crystal & system & method & result \\
\hline
the gas-phase protolysis AlH(CH3)2 + H2O2 → Al(CH3)2(OOH) + H2 & - & ωB97X-D3(BJ) & new Al–O bond length in the first product 1.80 Å; Mayer bond order of the new Al-O bond in the first product 1.28; Hirshfeld partial charge on the Al atom of the first product 0.55 e; H–H bond distance (new bond, second product) 0.76 Å; Mayer bond order of the new H-H bond in the second product 1.00 \\
the product complex of the gas-phase ligand exchange Ni(acac)2 + AlCl3 → Ni(acac)Cl + Al(acac)Cl2 & triplet; acac: acetylacetonate & ωB97X-D3(BJ) & Al–O distance (bond formed in the reaction) 1.81 Å; MBO(Al–O) for the bond formed during the reaction 1.53 \\
first transition state in the aqueous cleavage of the Al-O bond of Al(OH)2(H2O)-OSi(OH)3 (a cluster model of a silicate of Al) by HBr & 3 further explicit waters, etchant at 1 mol/L, its parts already together, a path on which the metal first binds the new group; at this point: Al-Br forms and 3 H transfers & B3LYP-D4/C-PCM & r(Al–O_leaving) 1.891 Å; abs(ν$_{imag}$) 613 1/cm; incipient Al–Br bond length 2.727 Å; ∠(forming bond, bond to LG) 172 deg \\
first transition state in the aqueous cleavage of the Al-O bond of Al(OH)2(H2O)-OSi(OH)3 (a cluster model of a silicate of Al) by HO2⁻ (keeping its O-O bond) & 3 further explicit waters, etchant at 1 mol/L, a path on which the metal first binds the new group; at this point: Al-O forms and 2 H transfers & B3LYP-D4/C-PCM & r(Al–O_leaving) 1.781 Å; abs(ν$_{imag}$) 317 1/cm; incipient Al–O bond length 2.222 Å; ∠(forming bond, bond to LG) 83 deg \\